1. ordered LiGa0.5Al0.5O2 (space group R3m): hybrid DFT (HSE06) calculated min. direct gap 6.62 eV
2. PtCa2Si (space group Amm2): DFT (PBE) mean atomic volume 24.7 Å3/atom